Computed values

Task: estimate the LAK on r²SCAN geometries result for an O vacancy holding one H (charge 0; with one electron trapped on metals) in low-density a-InGaZnO4 model with ρ = 5.24 g·cm⁻³ (remark: not checked against measurements; a learned potential made the glass; such forms are almost never the stable ones; some sites may ionize in a larger cell; some sites aren't minima in HSE06; some sites have a separate and much higher structure than the next lower charge's).
Answer: standard deviation of the whole ESR pattern from In, Ga and H hyperfine splittings (mean over 29 sites) 344.6 mT, standard deviation of the whole ESR pattern from In, Ga and H hyperfine splittings (lowest of 29 sites) 41.3 mT, standard deviation of the whole ESR pattern from In, Ga and H hyperfine splittings (highest of 29 sites) 759.1 mT and scatter (1σ) of the standard deviation of the whole ESR pattern from In, Ga and H hyperfine splittings (over 29 sites) 257.7 mT

Q: What does HSE06 on r²SCAN geometries give for an O vacancy with one H 3.1 Å away (charge 0; as H on metal; the missing O was bonded to 3 In and 1 Zn; the metals nearest to the vacant site are In at 1.8 Å, In at 2.2 Å, In at 2.2 Å, In at 3.4 Å and In at 3.5 Å) in amorphous In-Zn oxide (In:Zn = 2:1) (remark: not checked against measurements; a learned potential made the glass; the structure isn't a minimum in HSE06; this form is never the stable one in HSE06)?
A: The standard deviation of the whole ESR pattern from In, Ga and H hyperfine splittings is 175.7 mT, the standard deviation of the whole ESR pattern from In, Ga and H hyperfine splittings (without the nucleus that adds most) is 108.2 mT and the participation ratio of the spin (as a share of a cell of about 170 atoms) is 0.065.

Task: estimate the LAK on r²SCAN geometries result for an O vacancy holding one H (charge 0; as H on metal; the missing O was bonded to 1 In and 2 Zn; nearest metals Zn at 1.8 Å, Zn at 1.9 Å, In at 2.5 Å, Zn at 2.8 Å and In at 3.0 Å) in amorphous indium gallium zinc oxide with an atomic ratio of In:Ga:Zn = 1:1:4 (remark: not checked against measurements; a learned potential made the glass; this form is never the stable one in HSE06).
Answer: standard deviation of the whole ESR pattern from In, Ga and H hyperfine splittings 682.7 mT, standard deviation of the whole ESR pattern from In, Ga and H hyperfine splittings (without the nucleus that adds most) 2.4 mT and participation ratio of the spin (as a share of a cell of about 160 atoms) 0.029